First-principles data

* MnZr(BO3)2 (space group R-3), (0001) surface, another cut: r2SCAN+U (remark: may be polar) surface energy 2.1 J/m2
* AlGaMg(100) surface (space group Pnma): r2SCAN surface energy 0.8 J/m2